When a neutral N-site vacancy (VN) (site 6 of 8) in ordered In0.25Al0.75N (space group Pm) (32-atom cell, chemical potentials of the pure elements) is calculated with DFT-r2SCAN, the formation energy is 5.11 eV.
We ran HISS+SOC on a (010)-oriented TaW3 surface (space group Immm) (9.0 Å slab) and found that its density of states within about 0.2 eV of the Fermi level is 0.455 states/eV per atom.
When Zn substituting for Ga in Ca5InGa2 (space group I4/mcm) (25% Zn) is calculated with DFT-r2SCAN, the density of states within about 0.4 eV of the Fermi level is 0.754 states/eV per atom.
When a (11-20)-oriented Nb3CrAl2C2 surface (space group P3m1) (7.6 Å slab) is calculated with DFT-HSE06, the computed band gap is 0.00 eV.
We ran HSE03 on a Zn dopant on a Cu site (ZnCu) in TiCoCuAl (space group F-43m) (1-in-8 replacement) and found that its density of states within about 0.4 eV of the Fermi level is 0.614 states/eV per atom.
We ran DFT-PBEsol on a (100)-oriented NaAlSe2 surface (space group I4/mcm) (7.5 Å slab) and found that its surface energy is 0.18 J/m².
When a sheet of ZrNb2Te6 (space group C2/m) (1 layer) is calculated with DFT (LDA) (remark: doubtful: the cells may differ in a second way, such as a distortion that only some of them made, so their differences needn't come from the stated change), the density of states within about 0.2 eV of the Fermi level is 0.748 states/eV per atom.
When Ti4RhPd (space group P4/mmm) is calculated with DFT (LDA) (remark: doubtful: it includes the strain energy of another functional's geometry), the formation energy is -0.55 eV per atom.
We ran r2SCAN+rVV10 on a (001) film of GaBr2 (about 10 Å thick, with Cl for the outermost Br) and found that its electron affinity is 3.60 eV.
We ran DFT-PBEsol on a Ga dopant on a Ge site (GaGe) in BaMg2Zn2Ge2 (space group R-3m) (1-in-8 replacement) and found that its substitution energy is 0.09 eV.
We ran DFT-r2SCAN on MnFeCo3Ni3 (space group Pmmm) and found that its density of states within about 0.4 eV of the Fermi level is 0.689 states/eV per atom, its spin polarisation near the Fermi level is -55.30 % and its largest spin moment on one atom is 3.526 μB.
When a neutral S-site vacancy (VS) (next to 1 Mo and 2 Sn) in a sheet of SnWMoS6 (27 atoms/cell) is calculated with LAK (remark: doubtful), the work function is 5.26 eV.
When Ta3W2Mo (space group Cmmm) is calculated with OFR2 (remark: doubtful: it includes the strain energy of another functional's geometry), the formation energy is -0.13 eV per atom.
We ran DFT-PBEsol on an As dopant on a Ge site (AsGe) (site 1 of 2) in SrGe2 (space group R-3m) (1-in-16 replacement) and found that its computed gap between filled and empty levels is 0.000 eV.
When NbRhAs2 (space group Pnma) is calculated with DFT-PBEsol, the density of states within about 0.4 eV of the Fermi level is 0.458 states/eV per atom, the shear modulus (Hill average) is 91.96 GPa, the Young's modulus (Hill average) is 235.8 GPa, the Poisson's ratio (Hill average) is 0.282, the longitudinal speed of sound in a polycrystal is 5.800 km/s and the transverse speed of sound in a polycrystal is 3.196 km/s.
When As substituting for S (site 3 of 3) in TaMo3S6Se2 (space group P-6m2) (1 in 18) is calculated with GFN1-xTB (tight binding) (remark: doubtful: it relaxed to a cell whose proportions differ from the given one's by over 8%), the density of states within about 0.4 eV of the Fermi level is 0.448 states/eV per atom.